Simulation summary

Formula, Space group, System, Functional, Remark, Result
monoclinic AlBaO6Ti2, Cm, "neutral V_Ti (6-fold site), 30-atom cell", DFT-HSE06, "doubtful: the cell, or its vacuum, may be too small for this result", calculated max. energy gap near EF 2.630 eV; calculated energy gap between occupied and unoccupied states 2.630 eV; largest local magnetic moment (spin contribution) 0.476 μ_B
tetragonal BrPZn2, I-42d, "neutral V_Zn, 32-atom cell", DFT-HSE06, -, calculated max. energy gap near EF 2.660 eV; calculated energy gap between occupied and unoccupied states 2.660 eV